formula; space group; functional; remark; result
Zr2B2C; R-3m, rhombohedral; r2SCAN; -; "shear modulus 204 GPa; Young's modulus 474 GPa"
bismuth iridate; P21, monoclinic; r2SCAN; -; "density 10.91 g/cm³; energy above competing phases 120 meV/atom; cohesive energy 4.51 eV/atom; states at Fermi level 0.25 per eV per atom"
Mg2TeS; Pna21; r2SCAN+rVV10; without LO-TO splitting; highest zone-center phonon frequency 349 cm⁻¹
Cs5TlSc2(BO3)4; P-1, triclinic; r2SCAN; -; electronic permittivity by r2SCAN 2.87
PtBe5; F-43m, cubic; r2SCAN; -; bulk modulus 174 GPa
MgBeF4(111) surface; Cmcm, orthorhombic; r2SCAN+rVV10; -; surface energy 0.7 J/m²
SiO(SeO3); P21, monoclinic; HSE06; -; calculated least direct gap 5.90 eV
Hf2Nb9Tc(010) surface; C2/m, monoclinic; r2SCAN; -; surface energy 2.2 J/m²